Computed values

SnPbSSe [R3m]
functional: PET-MAD-S 1.6 (machine-learned potential)
remark: without LO-TO splitting
top optical phonon: 177 cm-1

HfSi (hafnium monosilicide) [Cmmm]
functional: DFT-PBE
remark: without LO-TO splitting
top optical phonon: 310 cm-1